Simulation summary

| compound | symmetry | system | functional | remark | result |
|---|---|---|---|---|---|
| CuIrTi4 | - | thin (110)-oriented layer, about 8 Å thick, with Li for the outermost Cu | HISS | - | DOS within ~0.2 eV of E_F 0.473 states/eV per atom; spin polarisation of the electronic states near the Fermi level -3.01 %; largest local spin magnetic moment μ_spin 1.362 μ_B |
| Co2RhTa | P4/mmm, #123 | - | r²SCAN | - | a 3.718 Å; c-axis lattice parameter 3.671 Å |
| Cu2Au(110) slab | I4/mmm, #139 | 6.5 Å film | EAM (force field) | - | E_surf 1.33 J/m2 |
| La6UO12 | R-3 | neutral H interstitial, 38-atom cell, from the pure elements | PBEsol | - | formation energy E_f 0.31 eV |
| VSiSb(100) slab | P4/nmm, #129 | 5.3 Å film | r2SCAN+rVV10 | - | work function φ 4.44 eV |
| rutile tin(IV) oxide | - | Mn-on-Sn substitution, 1 in 8 | r²SCAN | - | a 4.718 Å; c-axis lattice parameter 3.163 Å; average nearest-neighbor distance at the 6-coordinate dopant site 1.939 Å; volumetric strain based on volume per atom -2.922 % |
| γ-titanium monoaluminide | - | Cd-on-Al substitution, 1 in 16 | TM | doubtful: it includes the strain energy of another functional's geometry | energy of substitution 0.98 eV |
| Sr2N2Cl(010) slab | C2/c, #15 | 4.1 Å film | HSE06 | doubtful | EA 1.40 eV |
| KRb3H4 | Pm-3m, #221 | neutral K vacancy, 32-atom cell, from the pure elements | r²SCAN | - | formation energy E_f 3.10 eV |
| Zn2Ca2SiGe | P-6m2, #187 | - | PET-OMAD-S (machine-learned potential) | - | elastic modulus C44 38.81 GPa; Poisson's ratio (Voigt–Reuss–Hill average) 0.187; polycrystalline longitudinal elastic wave velocity v_l 5.160 km s⁻¹; isotropic aggregate V_S 3.203 km s⁻¹; Θ_D (elastic) 383.2 K |
| Sc6GeTe3S2 | C2, #5 | - | r2SCAN+SOC | - | calculated electronic band gap 0.00 eV |
| Pd3As2 | Ibam, #72 | - | MGGAC | - | DOS within ~0.2 eV of E_F 0.380 states/eV per atom |
| Mo3TiS5Se3 | Cm, #8 | - | rVV10 | - | DOS within ~0.4 eV of E_F 0.352 states/eV per atom |
| NiHfGe2(100) slab | Pmn21, #31 | 3.9 Å film | LDA | - | calculated electronic band gap 0.00 eV |
| Pd2CeSi2(100) slab | I4/mmm, #139 | 4.1 Å film | PBEsol+SOC | - | net magnetic moment μ 0.13 μB per atom |
| Ag2ZrHf | P4mm, #99 | - | SevenNet-0 (machine-learned potential) | - | bulk modulus B 104 GPa |
| Sc4ZrNi5 | P4/mmm | - | optPBE-vdW | doubtful: it includes the strain energy of another functional's geometry | ΔE_f -0.52 eV per atom |
| Ni4IrSc5 | P4/mmm, #123 | - | vdW-DF-cx | - | DOS within ~0.2 eV of E_F 0.613 states/eV per atom |
| At2Br | C2, #5 | two-dimensional (2D) nanosheet, 4 layers | HSE06+D3(BJ) | - | EA 4.95 eV |
| PtCs2H4(100) slab | P42/mnm, #136 | 12.2 Å film | vdW-DF3-opt1 | - | EA 1.55 eV |
| Ti3VMn4 | P4/mmm | - | PBEsol | - | a 2.909 Å; c-axis lattice parameter 11.68 Å; D_calc 6.961 g/cm^3; average distance from each atom to its closest neighbor 2.506 Å; average distance d_avg from V to the 8 nearest atoms 2.474 Å |
| Sn2Pd4ScY | R-3m, #166 | Sb-on-Sn substitution, 1 in 8 | HSE06 | - | energy of substitution -0.16 eV |
| NaK3P2O6F2 | P-3m1, #164 | neutral P self-interstitial, 42-atom cell, from the pure elements | r2SCAN+D3(BJ) | - | formation energy E_f 4.74 eV |
| MgCa3O4 | Pmmm, #47 | - | r²SCAN | - | a 3.284 Å; lattice constant b 4.700 Å; c-axis lattice parameter 6.607 Å |
| Ga2AuRhSr | P4/nmm, #129 | neutral antisite Rh on the Au sublattice, 30-atom cell | r²SCAN | - | mean outward relaxation of the nearest neighbours around the defect -0.125 Å; greatest distance moved by any host atom 0.128 Å |
| IrYO4 | P21/c, #14 | S-on-O substitution (site 1 of 4), 1 in 32 | MS-PBEl | doubtful: it includes the strain energy of another functional's geometry | energy of substitution 2.94 eV |
| GaY4TeSe2 | P2/m, #10 | neutral Y vacancy (next to 1 Ga, 3 Se and 2 Te), 32-atom cell | PBEsol | - | DOS within ~0.4 eV of E_F 0.395 states/eV per atom |
| Hf4TiC2N3 | Immm | - | PBEsol | - | min. optical phonon freq. at Γ (imag. as negative) 114.3 1/cm |
| NaO (disodium peroxide) | P63/mmc, #194 | (11-20) surface, 5.5 Å film | HISS | - | calculated electronic band gap 3.68 eV |
| HgGa4P4Se | Cm | As substituting for P (site 1 of 4), 1 in 12 | r²SCAN | - | a 6.783 Å; lattice constant b 3.917 Å; c-axis lattice parameter 16.60 Å; average nearest-neighbor distance at the 4-coordinate dopant site 2.465 Å; volumetric strain based on volume per atom 0.816 % |
| ScVFe2 | P4/mmm | - | PET-OMat-S (machine-learned potential) | - | elastic modulus C44 59.76 GPa; Poisson's ratio (Voigt–Reuss–Hill average) 0.294; polycrystalline longitudinal elastic wave velocity v_l 6.242 km s⁻¹; isotropic aggregate V_S 3.371 km s⁻¹; Θ_D (elastic) 472.6 K |
| delafossite CuLaO2 | - | Te-on-Cu substitution, 25% Te | HSE06 | - | calculated largest E_g near the Fermi energy 2.842 eV; calculated energy gap between occupied and unoccupied states 0.000 eV; net magnetic moment of the simulation cell (spin only) 1 μ_B; largest local spin magnetic moment μ_spin 0.421 μ_B |